With PBEsol, we obtain for the Au6PdMg(110) surface (Fmmm) (thickness t = 4.7 Å) a N(E) within ~0.2 eV of EF of 0.308 states/eV per atom.
With r2SCAN, we obtain for a (010) film of CuAg5 (film thickness ca. 8 Å, Miller–Bravais indices {11-20} in the underlying hexagonal lattice) a N(E) within ~0.2 eV of EF of 0.278 states/eV per atom.
With LDA, we obtain for the Ni7Mo6(10-11) surface (R-3m) (thickness t = 4.0 Å) a N(E) within ~0.2 eV of EF of 1.218 states/eV per atom.
Calculations on the (101) surface of Ti3Sb (I4/mcm) (4.6 Å film) with MS-PBEl yield a N(E) within ~0.2 eV of EF of 0.954 states/eV per atom.
With r2SCAN+rVV10, we obtain for the ZnFe(110) surface (P4/mmm) (thickness t = 7.1 Å) a N(E) within ~0.2 eV of EF of 0.638 states/eV per atom, a spin polarisation near the Fermi level of -45.25 % and a maximum local spin moment of 2.952 μ_B.
Calculations on the (010) surface of Pd2AsTe (P21/c) (16.1 Å film) with PBEsol yield a N(E) within ~0.2 eV of EF of 0.506 states/eV per atom.
With r2SCAN, we obtain for the AuNbHf(100) surface (P4/nmm) (thickness t = 6.8 Å) a N(E) within ~0.2 eV of EF of 0.974 states/eV per atom.
Calculations on the Zr2Ge(100) surface (I4/mmm) (thickness t = 5.8 Å) with r2SCAN+rVV10 yield a N(E) within ~0.2 eV of EF of 1.113 states/eV per atom.
With HISS, we obtain for the AgPtLa2Mg4(010) surface (Amm2) (thickness t = 8.8 Å) a N(E) within ~0.2 eV of EF of 0.565 states/eV per atom.
With HSE06, we obtain for the SnRh6Mg5(010) surface (Cmmm) (thickness t = 6.6 Å) (remark: doubtful) a N(E) within ~0.2 eV of EF of 0.396 states/eV per atom.
Calculations on a (110) film of PtRuP (approx. thickness 8 Å, Ir instead of the outermost Pt) with PBEsol yield a N(E) within ~0.2 eV of EF of 0.786 states/eV per atom.
Calculations on the Sn4AuPt2(10-11) surface (R-3m) (thickness t = 11.3 Å) with r2SCAN+rVV10+SOC yield a N(E) within ~0.2 eV of EF of 0.311 states/eV per atom.
With PBEsol, we obtain for the (010) surface of VHf3NbC5 (Imm2) (4.5 Å film) (remark: doubtful) a N(E) within ~0.2 eV of EF of 0.440 states/eV per atom.
With r2SCAN, we obtain for the Mo2WGe4Si2(100) surface (Fmm2) (thickness t = 9.2 Å) a N(E) within ~0.2 eV of EF of 0.561 states/eV per atom.
Calculations on the RuO2(100) surface (C2/m) (thickness t = 20.7 Å) with rev-vdW-DF2 yield a N(E) within ~0.2 eV of EF of 0.598 states/eV per atom.
Calculations on Ag3Au3Mg2 (Immm) with optB88-vdW yield a N(E) within ~0.2 eV of EF of 0.289 states/eV per atom.
With PBEsol, we obtain for the MnCoS3(010) surface (P2_1/m) (thickness t = 11.4 Å) (remark: doubtful) a N(E) within ~0.2 eV of EF of 0.617 states/eV per atom, a spin polarisation near the Fermi level of -17.09 % and a maximum local spin moment of 2.340 μ_B.
Calculations on the Ga2Pd2ScLa(10-10) surface (P-3m1) (thickness t = 15.4 Å) with PBEsol yield a N(E) within ~0.2 eV of EF of 0.781 states/eV per atom.
With r2SCAN+rVV10, we obtain for IrRu3Hf4 (I4/mmm) a N(E) within ~0.2 eV of EF of 0.497 states/eV per atom.
With BLYP, we obtain for Mo2IrNiGe2 (P-4m2) a N(E) within ~0.2 eV of EF of 1.128 states/eV per atom.
Calculations on the (100) surface of HfCu2Si2 (I4/mmm) (7.4 Å film) with r2SCAN yield a N(E) within ~0.2 eV of EF of 0.481 states/eV per atom.
Calculations on Tl3Ho (Pm-3m) with HSE06 yield a N(E) within ~0.2 eV of EF of 0.386 states/eV per atom, a spin polarisation near the Fermi level of -12.00 % and a maximum local spin moment of 4.091 μ_B.
Calculations on the Ag2La2O5(100) surface (C2/m) (thickness t = 12.3 Å) with AM05 yield a N(E) within ~0.2 eV of EF of 0.311 states/eV per atom.
With r2SCAN+SOC, we obtain for the ZnPt5(101) surface (P4/mmm) (thickness t = 10.7 Å) (remark: doubtful) a N(E) within ~0.2 eV of EF of 1.030 states/eV per atom.
With PBEsol, we obtain for the (100) surface of CaPdMnGe2 (I-4m2) (4.1 Å film) a N(E) within ~0.2 eV of EF of 0.634 states/eV per atom and a maximum local spin moment of 3.526 μ_B.
Calculations on the Mn5Nb4Ta(101) surface (P4/mmm) (thickness t = 11.9 Å) with r2SCAN yield a N(E) within ~0.2 eV of EF of 0.565 states/eV per atom.
With rev-vdW-DF2, we obtain for a (11-20) film of SnAuNiSb (ca. 10 Å thick, in the ordered crystal's own setting, outermost Sn sites occupied by In) a N(E) within ~0.2 eV of EF of 0.553 states/eV per atom.
Calculations on the FeB-type ZrGe(001) surface (thickness t = 8.1 Å) with HSEsol yield a N(E) within ~0.2 eV of EF of 0.433 states/eV per atom.
With PBEsol, we obtain for the Ti5As2S(010) surface (Pbam) (thickness t = 15.1 Å) a N(E) within ~0.2 eV of EF of 0.843 states/eV per atom.
Calculations on Mg3LaY2Ir3 (Amm2) with PBEsol yield a N(E) within ~0.2 eV of EF of 0.509 states/eV per atom, a GH of 38.12 GPa, a Hill-averaged Young's modulus of 100.9 GPa, a νH of 0.324, a longitudinal sound velocity vl (polycrystalline) of 4.110 km s⁻¹ and an aggregate shear-wave velocity VS of 2.098 km s⁻¹.
Calculations on the Ni6RhW(100) surface (I4/mmm) (thickness t = 7.3 Å) with HISS yield a N(E) within ~0.2 eV of EF of 0.302 states/eV per atom, a spin polarisation near the Fermi level of 15.28 % and a maximum local spin moment of 1.103 μ_B.
Calculations on a (110) film of NiPt2Y3 (~12 Å slab cut parallel to the {110} planes of the cubic parent structure) with HSE03 yield a N(E) within ~0.2 eV of EF of 0.526 states/eV per atom.